Computed values

| Crystal | Symmetry | Case | Theory | Surface energy [J/m2] |
|---|---|---|---|---|
| Cu(IO3)2 | P21 | (10-1) surface, ending in O (out of IO) over O, I (out of IO) and IO | r2SCAN | 0.3 |
| BaNd2CoO5 | Immm | (100) surface, top layer BaNd2CoO5, then BaNd2CoO5 | r2SCAN+U | 1.3 |
| DyCd3 | Cmcm | (010) surface, top layer Cd, then Dy | r2SCAN | 0.9 |
| yttrium iodide | R-3 | (10-11) surface, top layer I, then I and Y | r2SCAN+rVV10 | 0.3 |
| Ca2InGaN2 | P4mm | (110) surface, top layer Ca2InGaN2, then Ca2InGaN2 | r2SCAN | 0.6 |
| TbNi2B2C | I4/mmm | (101) surface, ending in half a plane of Tb over Ni | r2SCAN | 2.1 |
| Zn4CoO5 | P3m1 | (11-20) surface, top layer Zn4CoO5, then Zn4CoO5, pattern: 2 of 2 that end so | r2SCAN+U | 1.2 |
| Ce4Tm11S22 | C2/m | (001) surface, top layer S, then S | r2SCAN | 0.8 |
| Ca2HfS4 | Cmmm | (110) surface, top layer half a layer of Ca, then S | r2SCAN | 0.7 |
| CdGa2SnAs4 | I-42m | (101) surface, ending in half a plane of Cd over As | r2SCAN+rVV10 | 0.9 |
| PtAgB | R-3m | (10-14) surface, top layer B, then Pt | r2SCAN | 1.2 |
| Sc3Ni2Si4 | Pnma | (100) surface, top layer half a layer of Sc, then Sc | r2SCAN | 1.9 |
| zeta-niobium pentoxide | - | (111) surface, top layer O, then O and O | r2SCAN | 0.8 |
| Sc4BBi2 | I4/mmm | (103) surface, top layer half a layer of Sc, then Sc and Bi | r2SCAN | 1.2 |
| Y4ScRh5 | P4/mmm | (001) surface, ending in half a plane of Rh over Y, Rh, Y, Rh and Sc | r2SCAN | 1.7 |
| AlWO4 | Cmmm | (111) surface, top layer 2 O, then AlW | r2SCAN+U | 1.5 |
| A15 trimolybdenum silicide | Pm-3n | (211) surface, top layer Mo, then MoSi | r2SCAN | 2.8 |
| Mn2HfWO8 | Cmmm | (010) surface, ending in 2 O over Mn2HfWO4 | r2SCAN+U | 0.4 |
| Ba2UO2(PO4)2 | P-1 | (001) surface, ending in P over O | r2SCAN | 0.7 |
| Ca3IrO6 | R-3 | (01-12) surface, top layer CaO2, then Ca | r2SCAN | 1.1 |
| Zn2(BO3)(OH) | P2_1 | (001) surface, top layer H, then O | r2SCAN | 0.6 |
| calcium gallate | Pna2_1 | (100) surface, top layer 3 O, then CaO | r2SCAN | 1.4 |
| Ca2Zn3Si | Fmmm | (010) surface, top layer half a layer of CaZn2, then CaZnSi | r2SCAN | 1.2 |
| TiVO3 | R-3 | (0001) surface, top layer V, then 3 O | r2SCAN+U | 1.4 |
| RbMnO2 | P-1 | (010) surface, top layer Rb, then Rb and 3 O | r2SCAN+U | 0.3 |
| Ga(SO4)F | C2/c | (10-1) surface, top layer O, then GaSO2F | r2SCAN | 0.7 |
| CsCl-type TiRh | - | (110) surface, top layer TiRh, then TiRh | r2SCAN | 1.6 |
| DyTaO4 | P2/c | (010) surface, ending in 2 O over Dy | r2SCAN | 0.9 |
| Sr11In3Al4 | Fm-3m | (110) surface, top layer 2 In, then 2 Sr and 5 Sr | r2SCAN | 0.5 |
| La3AgZn2 | P4/mmm | (103) surface, top layer La3AgZn2, then La3AgZn2 | r2SCAN | 0.9 |
| zinc hexafluoroantimonate | P-1 | (001) surface, top layer F, then F, F and Sb | r2SCAN+rVV10 | 0.1 |
| MnFeGa | Pnma | (100) surface, ending in Mn over Fe | r2SCAN | 1.7 |